DFT results

crystal & space group & case & theory & remark & E$_{surf}$ [J/m²] \\
\hline
Ga$_{5}$Au$_{2}$ (001) & #15 & 12.3 Å thick & r²SCAN & - & 0.51 \\
VNi & P4/nmm & (110) surface, 10.4 Å film & GGA-PBEsol & - & 2.59 \\
cadmium telluride (100) & #59 & 11.5 Å thick & Stillinger-Weber (force field) & - & 0.44 \\
Cu$_{2}$PdY$_{3}$ (110) & #123 & 4.9 Å thick & r²SCAN & - & 1.08 \\
Hf4InC2As & P-6m2 & (11-20) surface, 5.0 Å film & PET-MAD-S 1.6 (machine-learned potential) & - & 2.30 \\
CuInSn & F-43m & (110) surface, 4.5 Å film & LDA & doubtful: it includes the strain energy of another functional's geometry & 0.92 \\
CuAuSrSi$_{2}$ (100) & #119 & 4.2 Å thick & r²SCAN+SOC & - & 1.00 \\
CoFeSrSi$_{2}$ (100) & #119 & 5.9 Å thick & HSE & doubtful: it includes the strain energy of another functional's geometry & 0.84 \\